Simulation summary

DFT (r2SCAN) gives Ba2MgAg4Zn3 (P-4m2) an ε_2^inter(3 eV) of 3.8 and an ε_2^inter(5 eV) of 3.3.
DFT (r2SCAN) predicts that tetragonal Al₄Pt₃Sr₂Zn (No. 115) has an elastic shear modulus of 24.0 GPa, a modulus of elasticity of 66.3 GPa, a Poisson's ratio σ of 0.38, a mass density of 7.79 g/cm3, a bulk modulus (K) of 94.7 GPa and an elastic anisotropy (universal index) of 0.41.
DFT (r2SCAN) gives TaRu (P4/mmm) a theoretical E_g (with SOC) of 0.00 eV.
DFT (r2SCAN) predicts that tetragonal Ag₆Ge₂Y (No. 123) has a n(Y 4d) per atom summed over filled states of 2.1, an occupied Y 4d band center relative to the Fermi level of -2.53 eV, a n(Ag 4d) per atom summed over filled states of 9.8, an occupied Ag 4d band center relative to the Fermi level of -4.92 eV, a n(Ge 4s) per atom summed over filled states of 1.4 and an occupied Ge 4s band center relative to the Fermi level of -9.05 eV.
DFT (r2SCAN) predicts that monoclinic BaGa₂La₂Ni₄ (No. 12) has a maximum ρλ over the transport axes of 30.2 ×10⁻¹⁶ Ω m².
r2SCAN+U gives monoclinic FeMg₂O₆Sb (No. 11) a maximum spin moment within an atomic sphere of 4.01 Bohr magnetons and an altermagnetic stabilisation energy, min E_other − min E_AM of -7.7 meV per magnetic atom.
DFT (r2SCAN) predicts that orthorhombic Cu₂GeNi₃ (No. 65) has a Ni 3d contribution to N(E_F) in states per eV per Ni atom of 0.44, a Cu 3d contribution to N(E_F) in states per eV per Cu atom of 0.13, a Ge 4s contribution to N(E_F) in states per eV per Ge atom of 0.066 and a Ge 4p contribution to N(E_F) in states per eV per Ge atom of 0.24.
DFT (r2SCAN) predicts that BaZnBe2(BO3)2F2 (P-3) has an electron effective mass of 0.62 m₀.
DFT (r2SCAN) predicts that tetragonal AgCaCoGe (No. 129) has an intensity reflection coefficient at 450 nm of 40 %, an intensity reflection coefficient at 550 nm of 47 %, an intensity reflection coefficient at 633 nm of 53 % and an intensity reflection coefficient at 650 nm of 54 %.
DFT (r2SCAN) predicts that rhombohedral Cu₃GeMg₂ (No. 166) has an incompressibility of 102 GPa.
DFT (r2SCAN) predicts that triclinic CuO₈Se₂Sr (No. 2) has a hole mass m_h at 16° off the b-axis of 12 m₀ and a hole effective mass m_h* at 18° from [100] of 22 m₀.
DFT (r2SCAN) predicts that EuCuSF (P4/nmm) has an electron effective mass of 0.33 m₀.